Simulation summary

At the r2SCAN level, Zr3Ni2RhAl3 [P-62m] shows a g(EF) of 0.57 per eV per atom. At the r2SCAN+rVV10 level, La8As3PS4 [R-3m] shows a g(EF) of 0.38 per eV per atom.